DFT (r2SCAN) gives rhombohedral BiAlO3 in R3c a ΔE_f of -2.3 eV atom⁻¹.